Relaxed structures from a DFT study of Si on Ga's site in Ga7AlAs8 (F-43m)

They can include metastable forms and reference structures, such as a clean host or a free molecule. Learned potentials proposed many of the starting structures, and made any amorphous part.

A periodic cell (Al4As32Ga27Si, charge +1), relaxed in r2SCAN:
64
Lattice="0 11.3396 0 -11.3396 0 0 0 0 11.3396" pbc="T T T"
Ga -8.504 2.835 0.02
Ga -5.672 5.668 0.003
Al -0.008 5.663 0.004
Ga -2.838 8.503 0.025
Al -5.676 11.332 0.003
Si -0.003 11.338 0
As -7.079 1.421 1.413
As -1.388 1.383 1.385
As -4.241 4.239 1.412
As -9.918 4.261 1.413
As -7.101 7.099 1.413
As -1.422 7.077 1.418
As -4.264 9.917 1.418
As -9.956 9.951 1.384
Ga -8.509 0.035 2.829
Ga -11.305 2.831 2.83
Ga -5.667 2.838 2.834
Ga -8.501 5.672 2.835
Ga -2.843 5.668 2.838
Ga -5.673 8.496 2.838
Ga -0.03 8.501 2.834
Ga -2.838 11.31 2.833
As -4.247 1.414 4.242
As -1.417 4.238 4.236
As -7.085 4.254 4.247
As -9.925 7.093 4.243
As -7.102 9.923 4.236
As -9.931 1.409 4.267
As -4.264 7.076 4.26
As -1.423 9.917 4.258
Ga -8.502 2.838 5.662
Ga -2.838 2.838 5.663
Al -5.677 5.662 5.674
Ga -0.007 5.668 5.666
Ga -8.502 8.502 5.663
Ga -2.844 8.497 5.669
Ga -5.672 11.333 5.666
Al -0.009 11.331 5.671
As -7.094 1.421 7.09
As -1.416 1.421 7.075
As -9.919 4.246 7.09
As -4.25 4.253 7.083
As -7.087 7.09 7.083
As -1.417 7.099 7.096
As -9.919 9.923 7.075
As -4.242 9.924 7.097
Ga -2.834 0.035 8.504
Ga -5.667 2.838 8.498
Ga -0.024 2.836 8.499
Ga -8.502 5.674 8.498
Ga -2.838 5.673 8.498
Ga -11.306 8.505 8.504
Ga -5.667 8.502 8.498
Ga -8.504 11.315 8.498
As -4.271 1.41 9.925
As -7.096 4.244 9.916
As -1.417 4.26 9.915
As -9.93 7.069 9.927
As -4.247 7.093 9.922
As -7.079 9.923 9.914
As -9.96 1.38 9.955
As -1.387 9.953 9.953
Ga -2.834 2.831 11.301
Ga -8.508 8.506 11.301

A periodic cell (Al4As32Ga27Si, charge -1), relaxed in r2SCAN with forces of up to 0.12 eV/Å left:
64
Lattice="0 11.3396 0 -11.3396 0 0 0 0 11.3396" pbc="T T T"
Ga -5.66 5.654 0.002
Ga -8.49 8.499 0.003
Ga -2.841 8.518 0.017
Al -5.668 11.331 0.007
Ga -8.518 2.845 0.054
Ga -2.792 2.801 0.082
As -1.297 1.329 1.298
As -7.083 1.417 1.436
As -4.248 4.257 1.43
As -7.06 7.071 1.419
As -1.416 7.088 1.415
As -9.887 9.925 1.45
As -4.243 9.947 1.438
As -9.934 4.266 1.453
Ga -2.785 0.1 2.785
Ga -0.082 2.801 2.792
Ga -5.673 2.852 2.846
Ga -8.501 5.681 2.842
Ga -2.846 5.688 2.845
Ga -5.663 8.513 2.832
Ga -0.018 8.518 2.84
Ga -8.518 0.05 2.883
As -1.431 4.257 4.248
As -1.437 9.947 4.243
As -4.255 1.432 4.255
As -9.958 1.451 4.274
As -7.095 4.263 4.267
As -9.923 7.096 4.255
As -4.27 7.095 4.27
As -7.092 9.933 4.252
Ga -5.663 0.004 5.663
Ga -8.511 2.84 5.678
Ga -2.848 2.853 5.673
Al -5.686 5.679 5.685
Ga -0.002 5.653 5.658
Ga -8.507 8.515 5.671
Ga -2.833 8.513 5.662
Al -0.008 11.33 5.668
As -7.081 1.417 7.08
As -1.437 1.417 7.083
As -9.931 4.242 7.106
As -4.268 4.264 7.096
As -7.102 7.09 7.101
As -1.42 7.07 7.058
As -9.926 9.929 7.075
As -4.252 9.932 7.091
Ga -8.52 0.02 8.52
Ga -2.884 0.05 8.518
Ga -5.679 2.84 8.511
Ga -0.054 2.844 8.517
Ga -8.524 5.668 8.523
Ga -2.842 5.681 8.5
Ga -5.671 8.515 8.507
Ga -0.006 8.498 8.488
As -7.107 4.242 9.931
As -1.453 4.266 9.933
As -9.934 7.083 9.933
As -4.256 7.095 9.922
As -7.075 9.929 9.925
As -1.451 9.924 9.886
As -9.965 1.439 9.964
As -4.274 1.452 9.958
Si -10.553 10.519 10.553
Al -11.338 5.655 11.338

A periodic cell (Al4As32Ga27Si, charge +1), relaxed in r2SCAN:
64
Lattice="0 11.3396 0 -11.3396 0 0 0 0 11.3396" pbc="T T T"
Ga -11.308 0.002 0
Al -0.024 5.665 0.002
Al -5.668 11.335 0
As -7.075 1.424 1.411
As -1.385 1.45 1.45
As -4.256 4.256 1.413
As -7.09 7.086 1.414
As -1.41 7.101 1.41
As -9.915 9.913 1.413
As -4.237 9.934 1.414
As -9.952 4.218 1.45
Ga -8.503 0.009 2.802
Si -11.337 2.836 2.833
Ga -5.663 2.836 2.831
Ga -2.827 5.676 2.802
Ga -11.336 8.508 2.832
Ga -5.659 8.508 2.837
Ga -2.834 -0.001 2.862
Ga -8.499 5.674 2.854
As -9.962 1.446 4.22
As -1.385 4.219 4.218
As -7.073 4.256 4.244
As -9.919 7.095 4.25
As -7.098 9.933 4.246
As -4.265 1.411 4.256
As -4.245 7.069 4.253
As -1.416 9.912 4.25
Ga -2.834 2.806 5.668
Ga -8.504 2.866 5.657
Ga -11.309 5.669 5.666
Al -5.668 5.668 5.674
Ga -8.499 8.509 5.668
Ga -2.839 8.499 5.666
Ga -5.676 11.331 5.675
Al -0.029 11.336 5.671
As -7.097 1.423 7.074
As -1.416 1.417 7.094
As -9.915 4.255 7.093
As -4.236 4.254 7.074
As -7.082 7.093 7.081
As -1.413 7.08 7.074
As -9.916 9.935 7.073
As -4.249 9.92 7.089
Ga -2.837 0.002 8.509
Ga -11.337 2.836 8.499
Ga -5.66 2.832 8.5
Ga -8.498 5.683 8.503
Ga -2.834 5.676 8.499
Ga -11.333 8.508 8.499
Ga -5.668 8.505 8.502
Ga -8.497 11.338 8.499
As -9.92 1.417 9.912
As -4.245 1.415 9.938
As -7.09 4.255 9.922
As -1.411 4.258 9.907
As -9.926 7.075 9.933
As -4.251 7.089 9.921
As -7.08 9.926 9.916
As -1.412 9.933 9.928
Ga -8.5 2.813 11.332
Ga -2.829 2.866 11.331
Ga -5.67 5.675 11.333
Ga -8.497 8.504 11.324
Ga -2.833 8.51 11.333

A periodic cell (Al4As32Ga27Si, charge -1), relaxed in r2SCAN with forces of up to 0.11 eV/Å left:
64
Lattice="0 11.3396 0 -11.3396 0 0 0 0 11.3396" pbc="T T T"
Ga -8.444 2.775 0.004
Ga -5.66 5.661 0.009
Ga -2.82 8.515 0
Ga -11.292 11.335 0.004
Al -5.676 11.305 0.007
Al -0.095 5.525 0.144
As -7.061 1.368 1.441
As -1.423 1.441 1.368
As -4.235 4.252 1.418
As -7.081 7.085 1.418
As -1.432 7.122 1.446
As -9.89 9.929 1.437
As -4.226 9.933 1.417
As -9.8 4.202 1.469
Si -0.719 3.653 2.016
Ga -2.801 0.012 2.85
Ga -5.666 2.844 2.826
Ga -5.679 8.539 2.833
Ga -0.001 8.53 2.834
Ga -8.55 0.051 2.93
Ga -8.444 5.666 2.895
Ga -2.881 5.739 2.865
As -10.033 1.518 4.152
As -1.422 4.301 4.228
As -4.242 1.417 4.251
As -7.061 4.229 4.303
As -9.904 7.099 4.251
As -4.31 7.127 4.287
As -7.089 9.93 4.267
As -1.39 9.939 4.278
Al -11.244 0.029 5.641
Ga -8.55 2.74 5.62
Ga -2.802 2.82 5.656
Ga -11.291 5.667 5.673
Al -5.675 5.663 5.704
Ga -8.485 8.5 5.69
Ga -2.827 8.512 5.666
Ga -5.659 11.335 5.675
As -7.089 1.403 7.08
As -1.391 1.394 7.07
As -9.891 4.233 7.08
As -4.226 4.252 7.076
As -7.099 7.066 7.125
As -1.4 7.081 7.075
As -9.91 9.904 7.105
As -4.243 9.916 7.094
Ga -2.826 0.004 8.497
Ga -5.679 2.837 8.471
Ga -0.001 2.836 8.48
Ga -2.82 5.67 8.495
Ga -11.325 8.485 8.525
Ga -5.667 8.499 8.51
Ga -8.485 11.319 8.509
Ga -8.545 5.671 8.552
As -9.904 1.418 9.911
As -4.311 1.381 9.881
As -1.434 4.222 9.889
As -7.081 4.252 9.925
As -4.242 7.085 9.925
As -7.099 9.884 9.944
As -1.4 9.935 9.928
As -10.016 7.011 9.998
Ga -2.883 2.803 11.271
Ga -8.546 8.457 11.338

A periodic cell (Al8As64Ga55Si, charge +1), relaxed in r2SCAN:
128
Lattice="-11.3396 0 11.3396 0 11.3396 11.3396 -11.3396 11.3396 0" pbc="T T T"
As -1.385 1.385 1.385
As -4.247 4.246 1.422
As -7.093 7.093 1.422
As -9.953 9.953 1.387
As -4.247 1.42 4.247
As -1.422 4.246 4.247
As -9.919 7.093 4.247
As -7.094 9.918 4.246
As -7.086 4.254 4.253
As -4.255 7.085 4.255
As -12.757 9.923 4.263
As -9.924 12.758 4.265
Al -5.67 5.668 5.669
Ga -8.507 8.507 5.677
Al -11.339 11.339 5.679
Ga -14.172 14.171 5.677
As -7.094 1.421 7.094
As -9.918 4.245 7.094
As -4.254 4.254 7.086
As -12.757 7.087 7.087
As -7.084 7.085 7.085
As -1.422 7.093 7.093
As -15.592 9.922 7.088
As -9.923 9.924 7.09
As -4.246 9.918 7.095
As -12.754 12.755 7.089
As -7.087 12.757 7.087
As -9.922 15.592 7.088
Ga -8.508 5.677 8.508
Ga -11.339 8.506 8.505
Ga -5.677 8.507 8.508
Ga -14.173 11.34 8.506
Ga -8.506 11.34 8.506
Ga -17.002 14.172 8.507
Ga -11.34 14.173 8.506
Ga -14.172 17.003 8.507
As -7.094 4.246 9.918
As -12.757 4.264 9.923
As -15.592 7.088 9.922
As -9.925 7.09 9.925
As -4.247 7.093 9.919
As -18.416 9.924 9.923
As -12.757 9.923 9.922
As -7.09 9.925 9.924
As -15.59 12.755 9.925
As -9.923 12.757 9.923
As -4.265 12.758 9.923
As -12.756 15.59 9.924
As -7.088 15.592 9.922
As -9.924 18.415 9.923
As -9.954 1.386 9.955
As -1.387 9.953 9.953
Al -11.34 5.679 11.339
Ga -14.174 8.506 11.339
Ga -8.506 8.506 11.339
Al -17 11.339 11.34
Ga -11.34 11.339 11.34
Al -5.679 11.339 11.339
Ga -14.173 14.174 11.34
Ga -8.506 14.173 11.34
Ga -17.01 17.009 11.344
Al -11.34 17 11.34
Si -11.339 22.677 11.339
Ga -19.839 14.18 11.37
Ga -14.18 19.839 11.37
As -9.923 4.264 12.757
As -12.755 7.09 12.754
As -7.087 7.087 12.757
As -15.589 9.924 12.756
As -9.922 9.923 12.757
As -4.263 9.924 12.757
As -18.415 12.757 12.756
As -12.756 12.757 12.756
As -7.089 12.755 12.754
As -15.592 15.592 12.758
As -9.924 15.59 12.756
As -12.756 18.415 12.756
Ga -14.171 5.677 14.171
Ga -17.002 8.507 14.172
Ga -11.339 8.506 14.173
Ga -14.173 11.34 14.173
Ga -8.506 11.34 14.173
Ga -19.839 11.37 14.18
Ga -22.65 14.18 14.179
Ga -17.007 14.181 14.181
Ga -11.34 14.174 14.173
Ga -5.677 14.171 14.172
Ga -19.839 17.013 14.18
Ga -14.181 17.007 14.181
Ga -8.507 17.003 14.172
Ga -17.012 19.839 14.18
Ga -11.37 19.839 14.181
Ga -14.179 22.65 14.18
As -9.922 7.088 15.592
As -12.756 9.924 15.589
As -7.088 9.922 15.591
As -15.593 12.758 15.592
As -9.925 12.755 15.59
As -18.425 15.596 15.594
As -12.758 15.592 15.592
As -15.595 18.426 15.595
Ga -14.172 8.508 17.002
Ga -17.009 11.344 17.01
Al -11.341 11.339 16.999
Ga -19.838 14.181 17.012
Ga -14.181 14.181 17.006
Ga -8.507 14.171 17.002
Ga -22.674 17.009 17.01
Al -17.009 17.01 17.009
Ga -11.344 17.009 17.01
Ga -19.839 19.839 17.007
Ga -14.18 19.839 17.012
Ga -17.01 22.674 17.01
As -9.923 9.924 18.415
As -12.756 12.757 18.414
As -15.594 15.596 18.425
As -18.424 18.425 18.423
Ga -14.18 11.371 19.839
Ga -17.012 14.181 19.838
Ga -11.37 14.18 19.84
Ga -19.838 17.008 19.838
Ga -14.18 17.013 19.839
Ga -22.649 19.839 19.838
Ga -17.007 19.839 19.839
Ga -19.84 22.65 19.839
Ga -19.839 19.839 22.649
Ga -14.179 14.18 22.65
Ga -17.01 17.009 22.674

A periodic cell (Al4As32Ga27Si, charge +1), relaxed in HSE06:
64
Lattice="0 11.3396 0 -11.3396 0 0 0 0 11.3396" pbc="T T T"
Ga -8.504 2.835 0.02
Ga -5.672 5.668 0.003
Al -0.008 5.663 0.004
Ga -2.838 8.503 0.025
Al -5.676 11.332 0.003
Si -0.003 11.338 0
As -7.079 1.421 1.413
As -1.388 1.383 1.385
As -4.241 4.239 1.412
As -9.918 4.261 1.413
As -7.101 7.099 1.413
As -1.422 7.077 1.418
As -4.264 9.917 1.418
As -9.956 9.951 1.384
Ga -8.509 0.035 2.829
Ga -11.305 2.831 2.83
Ga -5.667 2.838 2.834
Ga -8.501 5.672 2.835
Ga -2.843 5.668 2.838
Ga -5.673 8.496 2.838
Ga -0.03 8.501 2.834
Ga -2.838 11.31 2.833
As -4.247 1.414 4.242
As -1.417 4.238 4.236
As -7.085 4.254 4.247
As -9.925 7.093 4.243
As -7.102 9.923 4.236
As -9.931 1.409 4.267
As -4.264 7.076 4.26
As -1.423 9.917 4.258
Ga -8.502 2.838 5.662
Ga -2.838 2.838 5.663
Al -5.677 5.662 5.674
Ga -0.007 5.668 5.666
Ga -8.502 8.502 5.663
Ga -2.844 8.497 5.669
Ga -5.672 11.333 5.666
Al -0.009 11.331 5.671
As -7.094 1.421 7.09
As -1.416 1.421 7.075
As -9.919 4.246 7.09
As -4.25 4.253 7.083
As -7.087 7.09 7.083
As -1.417 7.099 7.096
As -9.919 9.923 7.075
As -4.242 9.924 7.097
Ga -2.834 0.035 8.504
Ga -5.667 2.838 8.498
Ga -0.024 2.836 8.499
Ga -8.502 5.674 8.498
Ga -2.838 5.673 8.498
Ga -11.306 8.505 8.504
Ga -5.667 8.502 8.498
Ga -8.504 11.315 8.498
As -4.271 1.41 9.925
As -7.096 4.244 9.916
As -1.417 4.26 9.915
As -9.93 7.069 9.927
As -4.247 7.093 9.922
As -7.079 9.923 9.914
As -9.96 1.38 9.955
As -1.387 9.953 9.953
Ga -2.834 2.831 11.301
Ga -8.508 8.506 11.301

A periodic cell (Al4As32Ga27Si, net moment 1 μB), relaxed in HSE06:
64
Lattice="0 11.3396 0 -11.3396 0 0 0 0 11.3396" pbc="T T T"
Ga -8.513 2.827 0.022
Ga -5.679 5.661 0.008
Al -0.007 5.664 0.003
Ga -2.835 8.505 0.011
Al -5.676 11.332 0.003
Si -0.022 11.318 0.018
As -7.078 1.422 1.416
As -1.385 1.402 1.38
As -4.238 4.249 1.41
As -9.918 4.262 1.416
As -7.091 7.102 1.41
As -1.418 7.086 1.414
As -4.254 9.922 1.414
As -9.938 9.955 1.379
Ga -8.508 0.023 2.835
Ga -11.317 2.832 2.835
Ga -5.665 2.841 2.834
Ga -8.499 5.675 2.834
Ga -2.842 5.67 2.837
Ga -5.671 8.498 2.837
Ga -0.016 8.505 2.831
Ga -2.835 11.324 2.831
As -4.248 1.417 4.245
As -1.414 4.249 4.232
As -9.923 7.091 4.244
As -7.091 9.925 4.233
As -9.929 1.41 4.262
As -7.087 4.252 4.25
As -4.26 7.079 4.256
As -1.419 9.921 4.251
Ga -8.507 2.833 5.669
Ga -2.838 2.841 5.66
Al -5.676 5.664 5.673
Ga -0.013 5.662 5.674
Ga -8.499 8.502 5.66
Ga -2.842 8.498 5.666
Ga -5.678 11.327 5.674
Al -0.007 11.332 5.671
As -7.095 1.42 7.091
As -1.419 1.422 7.073
As -9.92 4.245 7.091
As -4.253 4.252 7.084
As -7.088 7.087 7.085
As -1.415 7.102 7.086
As -9.918 9.92 7.073
As -4.237 9.926 7.087
Ga -2.839 0.024 8.503
Ga -5.674 2.833 8.503
Ga -0.026 2.829 8.507
Ga -8.507 5.667 8.503
Ga -2.838 5.675 8.495
Ga -11.317 8.5 8.503
Ga -5.664 8.502 8.495
Ga -8.511 11.314 8.507
As -4.267 1.411 9.925
As -7.097 4.243 9.917
As -1.42 4.262 9.914
As -9.93 7.073 9.925
As -4.248 7.091 9.919
As -7.078 9.92 9.914
As -1.383 9.956 9.934
As -9.969 1.37 9.964
Ga -2.84 2.833 11.312
Ga -8.507 8.5 11.312

A periodic cell (Al4As32Ga27Si, charge -1), relaxed in HSE06:
64
Lattice="0 11.3396 0 -11.3396 0 0 0 0 11.3396" pbc="T T T"
Ga -5.655 5.651 0.007
Ga -8.496 8.504 0.011
Ga -2.84 8.525 0.024
Al -5.665 11.329 0.005
Ga -8.526 2.845 0.052
Ga -2.779 2.784 0.101
As -1.258 1.296 1.257
As -7.081 1.418 1.43
As -4.242 4.251 1.431
As -7.06 7.072 1.419
As -1.416 7.085 1.415
As -9.898 9.936 1.448
As -4.235 9.96 1.444
As -9.948 4.257 1.455
Ga -2.764 0.122 2.763
Ga -0.102 2.783 2.779
Ga -5.672 2.851 2.85
Ga -8.509 5.68 2.835
Ga -5.662 8.519 2.828
Ga -0.025 8.525 2.838
Ga -8.521 0.051 2.877
Ga -2.851 5.689 2.85
As -4.246 1.425 4.245
As -1.431 4.25 4.241
As -9.93 7.096 4.25
As -7.092 9.936 4.25
As -1.444 9.959 4.234
As -9.965 1.453 4.266
As -7.101 4.265 4.266
As -4.273 7.102 4.272
Ga -5.66 0.009 5.66
Ga -8.514 2.834 5.678
Ga -2.851 2.852 5.671
Al -5.686 5.677 5.685
Ga -0.008 5.651 5.655
Ga -8.513 8.517 5.667
Ga -2.828 8.519 5.66
Al -0.006 11.329 5.665
As -7.082 1.411 7.082
As -1.431 1.418 7.081
As -9.934 4.241 7.104
As -4.266 4.265 7.101
As -7.102 7.092 7.101
As -1.42 7.072 7.059
As -9.928 9.929 7.082
As -4.25 9.935 7.091
Ga -8.525 0.021 8.525
Ga -2.878 0.051 8.521
Ga -5.678 2.834 8.514
Ga -0.052 2.844 8.525
Ga -8.525 5.665 8.524
Ga -2.836 5.679 8.508
Ga -5.667 8.516 8.511
Ga -0.013 8.503 8.495
As -7.104 4.241 9.934
As -1.455 4.256 9.947
As -9.933 7.089 9.932
As -4.25 7.096 9.929
As -7.081 9.929 9.927
As -1.449 9.935 9.897
As -9.972 1.435 9.972
As -4.266 1.453 9.965
Si -10.557 10.523 10.557
Al -11.336 5.656 11.336

A periodic cell (Al4As32Ga27Si, charge +1), relaxed in DD-RSH-CAM:
64
Lattice="0 11.3396 0 -11.3396 0 0 0 0 11.3396" pbc="T T T"
Ga -8.505 2.835 0.02
Ga -5.671 5.669 0
Al -0.008 5.663 0.005
Ga -2.835 8.504 0.025
Al -5.676 11.332 0.004
As -7.078 1.416 1.411
As -1.378 1.373 1.373
As -4.242 4.24 1.411
As -9.924 4.262 1.411
As -7.1 7.098 1.411
As -1.419 7.074 1.415
As -4.266 9.921 1.415
As -9.967 9.962 1.374
Ga -8.51 0.03 2.829
Ga -11.311 2.829 2.829
Ga -5.666 2.837 2.833
Ga -8.503 5.674 2.833
Ga -2.843 5.665 2.839
Ga -5.675 8.496 2.839
Ga -0.029 8.504 2.831
Ga -2.835 11.311 2.831
As -4.244 1.414 4.24
As -1.415 4.24 4.238
As -7.084 4.256 4.248
As -9.926 7.096 4.24
As -7.1 9.924 4.238
As -9.933 1.407 4.267
As -4.266 7.074 4.261
As -1.419 9.921 4.261
Ga -8.503 2.837 5.664
Ga -2.838 2.838 5.662
Al -5.678 5.662 5.672
Ga -0.005 5.67 5.667
Ga -8.502 8.502 5.662
Ga -2.843 8.496 5.67
Ga -5.671 11.335 5.667
Al -0.008 11.332 5.671
As -7.096 1.419 7.092
As -1.415 1.416 7.072
As -9.922 4.244 7.092
As -4.254 4.256 7.079
As -7.083 7.086 7.079
As -1.416 7.098 7.097
As -9.924 9.925 7.072
As -4.241 9.924 7.096
Ga -2.834 0.031 8.506
Ga -5.668 2.836 8.499
Ga -0.025 2.834 8.501
Ga -8.503 5.672 8.498
Ga -2.838 5.673 8.498
Ga -11.309 8.507 8.507
Ga -5.666 8.502 8.498
Ga -8.506 11.314 8.501
As -4.271 1.407 9.93
As -7.096 4.244 9.916
As -1.414 4.262 9.92
As -9.933 7.068 9.929
As -4.244 7.097 9.921
As -7.078 9.925 9.92
As -9.964 1.376 9.96
As -1.38 9.961 9.961
Ga -2.833 2.829 11.305
Ga -8.512 8.507 11.305
Si -0.001 11.338 11.334

A periodic cell (Al4As32Ga27Si, charge -1), relaxed in DD-RSH-CAM:
64
Lattice="0 11.3396 0 -11.3396 0 0 0 0 11.3396" pbc="T T T"
Ga -5.653 5.648 0.006
Ga -8.498 8.506 0.013
Ga -2.839 8.527 0.026
Al -5.664 11.327 0.005
Ga -8.528 2.843 0.054
Ga -2.772 2.776 0.103
As -1.237 1.279 1.236
As -7.077 1.415 1.426
As -4.237 4.247 1.43
As -7.058 7.071 1.416
As -1.412 7.082 1.411
As -9.905 9.944 1.445
As -4.236 9.964 1.444
As -9.95 4.26 1.455
Ga -2.755 0.126 2.755
Ga -0.104 2.776 2.771
Ga -8.508 5.682 2.836
Ga -5.662 8.519 2.828
Ga -0.027 8.527 2.837
Ga -8.524 0.055 2.877
Ga -5.671 2.852 2.85
Ga -2.851 5.69 2.851
As -4.241 1.424 4.241
As -1.43 4.246 4.236
As -9.93 7.099 4.249
As -7.095 9.936 4.248
As -1.443 9.963 4.235
As -9.97 1.453 4.27
As -7.099 4.268 4.268
As -4.278 7.099 4.277
Ga -5.658 0.007 5.657
Ga -8.514 2.834 5.68
Ga -2.851 2.852 5.671
Ga -0.006 5.648 5.652
Al -5.687 5.677 5.687
Ga -8.513 8.518 5.668
Ga -2.828 8.52 5.661
Al -0.006 11.328 5.665
As -7.082 1.408 7.082
As -1.427 1.415 7.077
As -9.935 4.239 7.107
As -4.269 4.268 7.098
As -7.1 7.09 7.099
As -1.418 7.071 7.057
As -9.931 9.933 7.081
As -4.248 9.936 7.093
Ga -8.53 0.025 8.53
Ga -2.878 0.054 8.524
Ga -5.68 2.834 8.514
Ga -0.055 2.842 8.528
Ga -8.526 5.666 8.526
Ga -2.836 5.681 8.508
Ga -5.668 8.517 8.512
Ga -0.015 8.505 8.497
As -7.108 4.239 9.934
As -1.455 4.26 9.95
As -9.938 7.088 9.937
As -4.25 7.099 9.93
As -7.08 9.933 9.93
As -1.446 9.944 9.904
As -9.984 1.432 9.984
As -4.271 1.453 9.97
Si -10.557 10.521 10.557
Al -11.336 5.654 11.336

A periodic cell (Al4As32Ga27Si, net moment 1 μB), relaxed in DD-RSH-CAM:
64
Lattice="0 11.3396 0 -11.3396 0 0 0 0 11.3396" pbc="T T T"
Ga -8.521 2.819 0.02
Ga -5.681 5.659 0.005
Al -0.007 5.666 0.003
Ga -2.824 8.516 0.005
Al -5.673 11.333 0.003
Si -0.038 11.301 0.033
As -7.076 1.418 1.412
As -1.377 1.416 1.373
As -9.922 4.264 1.412
As -4.244 4.252 1.411
As -7.088 7.096 1.411
As -1.415 7.086 1.411
As -4.254 9.925 1.411
As -9.924 9.963 1.373
Ga -8.5 0.018 2.837
Ga -11.322 2.84 2.837
Ga -5.661 2.837 2.834
Ga -8.503 5.679 2.833
Ga -2.84 5.668 2.835
Ga -5.671 8.5 2.835
Ga -0.009 8.516 2.819
Ga -2.824 11.331 2.819
As -4.244 1.41 4.239
As -7.085 4.255 4.247
As -1.416 4.252 4.24
As -9.93 7.096 4.239
As -7.087 9.923 4.24
As -1.415 9.925 4.249
As -9.93 1.41 4.263
As -4.263 7.077 4.259
Ga -8.505 2.836 5.671
Ga -2.839 2.837 5.657
Al -5.678 5.662 5.673
Ga -0.01 5.66 5.676
Ga -8.503 8.501 5.657
Ga -2.839 8.5 5.667
Ga -5.68 11.33 5.676
Al -0.007 11.332 5.669
As -7.103 1.415 7.098
As -1.416 1.418 7.071
As -9.925 4.237 7.098
As -4.252 4.256 7.081
As -7.084 7.088 7.08
As -1.416 7.096 7.084
As -9.922 9.924 7.071
As -4.244 9.924 7.083
Ga -2.841 0.019 8.495
Ga -5.675 2.835 8.5
Ga -0.025 2.819 8.517
Ga -8.505 5.665 8.5
Ga -2.838 5.679 8.499
Ga -11.321 8.499 8.495
Ga -5.661 8.502 8.499
Ga -8.521 11.314 8.517
As -4.267 1.41 9.926
As -7.102 4.237 9.92
As -1.416 4.264 9.919
As -9.93 7.072 9.926
As -4.244 7.096 9.926
As -7.075 9.923 9.919
As -1.378 9.962 9.919
As -9.989 1.351 9.985
Ga -2.841 2.84 11.318
Ga -8.501 8.498 11.317
